With optB88-vdW//rev-vdW-DF2, we obtain for the reaction Mo((CH3)3CN)2(N(CH3)2)2* + H* → Mo((CH3)3CN)2(N(CH3)2)* + HN(CH3)2* on Si-terminated hexagonal MoSi2(10-11) (remark: the same calculation in rev-vdW-DF2 missed its lab check; a much lower path may exist; only an estimate, as no saddle converged) an activation barrier with respect to the separately adsorbed reactants of 1.72 eV.
Calculations on H at an interstitial site in amorphous In-Ga-Zn oxide (In:Ga:Zn = 10:1:1 at. ratio) (mean over 11 sites with 2 In around the site) with hybrid DFT (HSE06) (remark: a learned potential made the glass; not checked against measurements; in r2SCAN it would probably ionise first at some sites) yield a lowest saddle-point energy relative to the initial site for one H hop between metals, q = -1 of 0.92 eV.
Calculations on a Zn atom (bonded to 4 O; 2.45 Å from the defect) at an O vacancy with one H 4.3 Å away (charge +1; as H on metal; the missing O was bonded to 3 Ga and 1 Zn; the metals nearest to the vacant site are Ga at 2.1 Å, Zn at 2.2 Å, Ga at 2.4 Å, Ga at 2.5 Å and Ga at 3.1 Å) in low-density amorphous InGaZnO$_{4}$ (5.53 g/cm³) with HSE06 on r²SCAN geometries (remark: such values missed their lab check; a learned potential made the glass; the structure isn't a minimum in HSE06) yield an electric quadrupole interaction constant C_Q(⁶⁷Zn) of 20.4 MHz.
Calculations on an O atom (bonded to 3 In and 2 Zn; 3.21 Å from the defect) at an O vacancy holding one H (charge +1; as H on metal; the missing O was bonded to 1 In and 3 Zn; nearest metals Zn at 1.7 Å, Zn at 2.2 Å, In at 2.2 Å, Zn at 2.5 Å and Zn at 3.2 Å) in In-Zn-O in the amorphous phase (In:Zn at. ratio 1:3) with HSE06 on r²SCAN geometries (remark: such values missed their lab check; a learned potential made the glass) yield a ¹⁷O NMR quadrupolar coupling parameter C_Q of -2.34 MHz.